{"compound": "FeNi6Al3", "space_group": "P21/m", "method": "DFT-r2SCAN", "plasma frequency ωp [eV]": 3.85, "rms Fermi velocity ⟨v_F²⟩^(1/2) [×10⁵ m/s]": 3.31, "bulk resistivity × electron mean free path [×10⁻¹⁶ Ω m²]": 13.1, "min. plasma freq. [eV]": 3.14, "max. plasma freq. [eV]": 4.79, "product of resistivity and electron mean free path along the most favourable axis [×10⁻¹⁶ Ω m²]": 8.52}
{"compound": "Hf3Ni2Pd2As4", "space_group": "Pm", "method": "DFT-r2SCAN", "plasma frequency ωp [eV]": 0.99, "rms Fermi velocity ⟨v_F²⟩^(1/2) [×10⁵ m/s]": 2.92, "bulk resistivity × electron mean free path [×10⁻¹⁶ Ω m²]": 154, "min. plasma freq. [eV]": 0.78, "max. plasma freq. [eV]": 1.16, "product of resistivity and electron mean free path along the most favourable axis [×10⁻¹⁶ Ω m²]": 105}
{"compound": "Tl3Mn2I8", "space_group": "C2/m", "method": "r2SCAN+U+rVV10", "plasma frequency ωp [eV]": 1.11, "rms Fermi velocity ⟨v_F²⟩^(1/2) [×10⁵ m/s]": 2.56, "bulk resistivity × electron mean free path [×10⁻¹⁶ Ω m²]": 105, "min. plasma freq. [eV]": 0.56, "max. plasma freq. [eV]": 1.42, "product of resistivity and electron mean free path along the most favourable axis [×10⁻¹⁶ Ω m²]": 68.7}
{"compound": "Hf3Zr3NiSn2", "space_group": "P-62m", "method": "DFT-r2SCAN", "plasma frequency ωp [eV]": 3.76, "rms Fermi velocity ⟨v_F²⟩^(1/2) [×10⁵ m/s]": 3.93, "bulk resistivity × electron mean free path [×10⁻¹⁶ Ω m²]": 13.9, "min. plasma freq. [eV]": 2.00, "max. plasma freq. [eV]": 5.86, "product of resistivity and electron mean free path along the most favourable axis [×10⁻¹⁶ Ω m²]": 5.85}
{"compound": "Rb2PaTe3O12", "space_group": "R-3m", "method": "DFT-r2SCAN", "plasma frequency ωp [eV]": 2.01, "rms Fermi velocity ⟨v_F²⟩^(1/2) [×10⁵ m/s]": 5.52, "bulk resistivity × electron mean free path [×10⁻¹⁶ Ω m²]": 66.9, "min. plasma freq. [eV]": 0.33, "max. plasma freq. [eV]": 2.45, "product of resistivity and electron mean free path along the most favourable axis [×10⁻¹⁶ Ω m²]": 45.0}
{"compound": "Y2RhPtSi4", "space_group": "Amm2", "method": "DFT-r2SCAN", "plasma frequency ωp [eV]": 4.94, "rms Fermi velocity ⟨v_F²⟩^(1/2) [×10⁵ m/s]": 7.02, "bulk resistivity × electron mean free path [×10⁻¹⁶ Ω m²]": 14.8, "min. plasma freq. [eV]": 3.00, "max. plasma freq. [eV]": 5.74, "product of resistivity and electron mean free path along the most favourable axis [×10⁻¹⁶ Ω m²]": 11.2}
{"compound": "Rh2AgSi", "space_group": "P4/mmm", "method": "DFT-r2SCAN", "plasma frequency ωp [eV]": 5.54, "rms Fermi velocity ⟨v_F²⟩^(1/2) [×10⁵ m/s]": 5.95, "bulk resistivity × electron mean free path [×10⁻¹⁶ Ω m²]": 10.8, "min. plasma freq. [eV]": 4.51, "max. plasma freq. [eV]": 5.99, "product of resistivity and electron mean free path along the most favourable axis [×10⁻¹⁶ Ω m²]": 9.25}
{"compound": "In2Rh3O8", "space_group": "C2/m", "method": "DFT-r2SCAN", "plasma frequency ωp [eV]": 0.74, "rms Fermi velocity ⟨v_F²⟩^(1/2) [×10⁵ m/s]": 0.87, "bulk resistivity × electron mean free path [×10⁻¹⁶ Ω m²]": 85.6, "min. plasma freq. [eV]": 0.59, "max. plasma freq. [eV]": 0.93, "product of resistivity and electron mean free path along the most favourable axis [×10⁻¹⁶ Ω m²]": 54.3}
{"compound": "BaNi3As3", "space_group": "Pm-3n", "method": "DFT-r2SCAN", "plasma frequency ωp [eV]": 3.77, "rms Fermi velocity ⟨v_F²⟩^(1/2) [×10⁵ m/s]": 3.83, "bulk resistivity × electron mean free path [×10⁻¹⁶ Ω m²]": 14.8}
{"compound": "Ca2Ag9Sn", "space_group": "R-3m", "method": "DFT-r2SCAN", "plasma frequency ωp [eV]": 4.28, "rms Fermi velocity ⟨v_F²⟩^(1/2) [×10⁵ m/s]": 6.88, "bulk resistivity × electron mean free path [×10⁻¹⁶ Ω m²]": 20.2, "min. plasma freq. [eV]": 4.06, "max. plasma freq. [eV]": 4.70, "product of resistivity and electron mean free path along the most favourable axis [×10⁻¹⁶ Ω m²]": 18.4}
{"compound": "Hf2Co12Si7", "space_group": "P-6", "method": "DFT-r2SCAN", "plasma frequency ωp [eV]": 1.80, "rms Fermi velocity ⟨v_F²⟩^(1/2) [×10⁵ m/s]": 1.63, "bulk resistivity × electron mean free path [×10⁻¹⁶ Ω m²]": 26.8, "min. plasma freq. [eV]": 1.30, "max. plasma freq. [eV]": 2.51, "product of resistivity and electron mean free path along the most favourable axis [×10⁻¹⁶ Ω m²]": 14.4}
{"compound": "Ca2PtGa7", "space_group": "P-4m2", "method": "DFT-r2SCAN", "plasma frequency ωp [eV]": 5.06, "rms Fermi velocity ⟨v_F²⟩^(1/2) [×10⁵ m/s]": 8.50, "bulk resistivity × electron mean free path [×10⁻¹⁶ Ω m²]": 17.1, "min. plasma freq. [eV]": 3.11, "max. plasma freq. [eV]": 5.80, "product of resistivity and electron mean free path along the most favourable axis [×10⁻¹⁶ Ω m²]": 13.4}
{"compound": "RhIrZn4Ge2", "space_group": "P-6m2", "method": "DFT-r2SCAN", "plasma frequency ωp [eV]": 5.60, "rms Fermi velocity ⟨v_F²⟩^(1/2) [×10⁵ m/s]": 10.2, "bulk resistivity × electron mean free path [×10⁻¹⁶ Ω m²]": 16.5, "min. plasma freq. [eV]": 2.35, "max. plasma freq. [eV]": 6.65, "product of resistivity and electron mean free path along the most favourable axis [×10⁻¹⁶ Ω m²]": 11.8}
{"compound": "AuIr2Te4", "space_group": "Fd-3m", "method": "r2SCAN+rVV10", "plasma frequency ωp [eV]": 2.55, "rms Fermi velocity ⟨v_F²⟩^(1/2) [×10⁵ m/s]": 3.55, "bulk resistivity × electron mean free path [×10⁻¹⁶ Ω m²]": 28.8}
{"compound": "Hf4AlBi2", "space_group": "I4/mcm", "method": "DFT-r2SCAN", "plasma frequency ωp [eV]": 2.45, "rms Fermi velocity ⟨v_F²⟩^(1/2) [×10⁵ m/s]": 2.85, "bulk resistivity × electron mean free path [×10⁻¹⁶ Ω m²]": 26.0, "min. plasma freq. [eV]": 2.27, "max. plasma freq. [eV]": 2.78, "product of resistivity and electron mean free path along the most favourable axis [×10⁻¹⁶ Ω m²]": 20.4}
{"compound": "TbFe4P12", "space_group": "Im-3", "method": "DFT-r2SCAN", "plasma frequency ωp [eV]": 1.60, "rms Fermi velocity ⟨v_F²⟩^(1/2) [×10⁵ m/s]": 1.72, "bulk resistivity × electron mean free path [×10⁻¹⁶ Ω m²]": 38.7}
{"compound": "Mg2ZrAl", "space_group": "P4/mmm", "method": "DFT-r2SCAN", "plasma frequency ωp [eV]": 4.36, "rms Fermi velocity ⟨v_F²⟩^(1/2) [×10⁵ m/s]": 5.99, "bulk resistivity × electron mean free path [×10⁻¹⁶ Ω m²]": 16.6, "min. plasma freq. [eV]": 3.64, "max. plasma freq. [eV]": 4.68, "product of resistivity and electron mean free path along the most favourable axis [×10⁻¹⁶ Ω m²]": 14.5}
{"compound": "Nb2WZn", "space_group": "P4/mmm", "method": "DFT-r2SCAN", "plasma frequency ωp [eV]": 3.69, "rms Fermi velocity ⟨v_F²⟩^(1/2) [×10⁵ m/s]": 5.20, "bulk resistivity × electron mean free path [×10⁻¹⁶ Ω m²]": 19.8, "min. plasma freq. [eV]": 3.38, "max. plasma freq. [eV]": 3.83, "product of resistivity and electron mean free path along the most favourable axis [×10⁻¹⁶ Ω m²]": 18.4}
{"compound": "CaLaPdZn", "space_group": "Amm2", "method": "DFT-r2SCAN", "plasma frequency ωp [eV]": 3.22, "rms Fermi velocity ⟨v_F²⟩^(1/2) [×10⁵ m/s]": 3.57, "bulk resistivity × electron mean free path [×10⁻¹⁶ Ω m²]": 18.9, "min. plasma freq. [eV]": 3.17, "max. plasma freq. [eV]": 3.26, "product of resistivity and electron mean free path along the most favourable axis [×10⁻¹⁶ Ω m²]": 18.4}
{"compound": "LaSnTe", "space_group": "P4/nmm", "method": "r2SCAN+rVV10", "plasma frequency ωp [eV]": 4.54, "rms Fermi velocity ⟨v_F²⟩^(1/2) [×10⁵ m/s]": 6.20, "bulk resistivity × electron mean free path [×10⁻¹⁶ Ω m²]": 18.2, "min. plasma freq. [eV]": 2.28, "max. plasma freq. [eV]": 5.33, "product of resistivity and electron mean free path along the most favourable axis [×10⁻¹⁶ Ω m²]": 14.3}
{"compound": "La3IrPt2Sn3", "space_group": "P-62m", "method": "DFT-r2SCAN", "plasma frequency ωp [eV]": 2.78, "rms Fermi velocity ⟨v_F²⟩^(1/2) [×10⁵ m/s]": 4.86, "bulk resistivity × electron mean free path [×10⁻¹⁶ Ω m²]": 32.7, "min. plasma freq. [eV]": 2.42, "max. plasma freq. [eV]": 3.40, "product of resistivity and electron mean free path along the most favourable axis [×10⁻¹⁶ Ω m²]": 22.7}
{"compound": "Mg5IrPd4", "space_group": "P4/mmm", "method": "DFT-r2SCAN", "plasma frequency ωp [eV]": 5.37, "rms Fermi velocity ⟨v_F²⟩^(1/2) [×10⁵ m/s]": 7.94, "bulk resistivity × electron mean free path [×10⁻¹⁶ Ω m²]": 14.6, "min. plasma freq. [eV]": 5.01, "max. plasma freq. [eV]": 5.55, "product of resistivity and electron mean free path along the most favourable axis [×10⁻¹⁶ Ω m²]": 13.0}
{"compound": "LaNiRhGaSb", "space_group": "P4/nmm", "method": "DFT-r2SCAN", "plasma frequency ωp [eV]": 3.46, "rms Fermi velocity ⟨v_F²⟩^(1/2) [×10⁵ m/s]": 3.87, "bulk resistivity × electron mean free path [×10⁻¹⁶ Ω m²]": 16.8, "min. plasma freq. [eV]": 2.51, "max. plasma freq. [eV]": 3.85, "product of resistivity and electron mean free path along the most favourable axis [×10⁻¹⁶ Ω m²]": 13.4}
{"compound": "Pd6Cu5Ga", "space_group": "Cmmm", "method": "DFT-r2SCAN", "plasma frequency ωp [eV]": 5.41, "rms Fermi velocity ⟨v_F²⟩^(1/2) [×10⁵ m/s]": 8.40, "bulk resistivity × electron mean free path [×10⁻¹⁶ Ω m²]": 14.4, "min. plasma freq. [eV]": 5.24, "max. plasma freq. [eV]": 5.56, "product of resistivity and electron mean free path along the most favourable axis [×10⁻¹⁶ Ω m²]": 13.6}
{"compound": "Sr2Ru2Ga3", "space_group": "C2/m", "method": "DFT-r2SCAN", "plasma frequency ωp [eV]": 3.11, "rms Fermi velocity ⟨v_F²⟩^(1/2) [×10⁵ m/s]": 3.72, "bulk resistivity × electron mean free path [×10⁻¹⁶ Ω m²]": 21.3, "min. plasma freq. [eV]": 1.84, "max. plasma freq. [eV]": 4.29, "product of resistivity and electron mean free path along the most favourable axis [×10⁻¹⁶ Ω m²]": 13.5}
{"compound": "TiCo4Ir", "space_group": "F-43m", "method": "DFT-r2SCAN", "plasma frequency ωp [eV]": 2.94, "rms Fermi velocity ⟨v_F²⟩^(1/2) [×10⁵ m/s]": 2.53, "bulk resistivity × electron mean free path [×10⁻¹⁶ Ω m²]": 17.6, "spin polarization P of the electric current [%]": 67}
{"compound": "Ta4CTe5", "space_group": "C2/m", "method": "DFT-r2SCAN", "plasma frequency ωp [eV]": 2.10, "rms Fermi velocity ⟨v_F²⟩^(1/2) [×10⁵ m/s]": 3.59, "bulk resistivity × electron mean free path [×10⁻¹⁶ Ω m²]": 44.4, "min. plasma freq. [eV]": 1.59, "max. plasma freq. [eV]": 2.55, "product of resistivity and electron mean free path along the most favourable axis [×10⁻¹⁶ Ω m²]": 35.1}
{"compound": "V3Ni20B6", "space_group": "Fm-3m", "method": "DFT-r2SCAN", "plasma frequency ωp [eV]": 2.05, "rms Fermi velocity ⟨v_F²⟩^(1/2) [×10⁵ m/s]": 1.48, "bulk resistivity × electron mean free path [×10⁻¹⁶ Ω m²]": 19.3, "spin polarization P of the electric current [%]": -7}
{"compound": "Ba2PtZn", "space_group": "Amm2", "method": "DFT-r2SCAN", "plasma frequency ωp [eV]": 3.05, "rms Fermi velocity ⟨v_F²⟩^(1/2) [×10⁵ m/s]": 4.24, "bulk resistivity × electron mean free path [×10⁻¹⁶ Ω m²]": 23.8, "min. plasma freq. [eV]": 2.50, "max. plasma freq. [eV]": 3.48, "product of resistivity and electron mean free path along the most favourable axis [×10⁻¹⁶ Ω m²]": 20.6}
{"compound": "AgZn8Ga6", "space_group": "R-3", "method": "DFT-r2SCAN", "plasma frequency ωp [eV]": 6.05, "rms Fermi velocity ⟨v_F²⟩^(1/2) [×10⁵ m/s]": 8.75, "bulk resistivity × electron mean free path [×10⁻¹⁶ Ω m²]": 12.7, "min. plasma freq. [eV]": 5.98, "max. plasma freq. [eV]": 6.18, "product of resistivity and electron mean free path along the most favourable axis [×10⁻¹⁶ Ω m²]": 12.0}
{"compound": "Ca2TaIr4Ga3", "space_group": "P-4m2", "method": "DFT-r2SCAN", "plasma frequency ωp [eV]": 3.46, "rms Fermi velocity ⟨v_F²⟩^(1/2) [×10⁵ m/s]": 4.55, "bulk resistivity × electron mean free path [×10⁻¹⁶ Ω m²]": 20.4, "min. plasma freq. [eV]": 2.14, "max. plasma freq. [eV]": 3.95, "product of resistivity and electron mean free path along the most favourable axis [×10⁻¹⁶ Ω m²]": 16.0}
{"compound": "TiFe4Ga", "space_group": "F-43m", "method": "DFT-r2SCAN", "plasma frequency ωp [eV]": 3.42, "rms Fermi velocity ⟨v_F²⟩^(1/2) [×10⁵ m/s]": 3.66, "bulk resistivity × electron mean free path [×10⁻¹⁶ Ω m²]": 16.7, "spin polarization P of the electric current [%]": 64}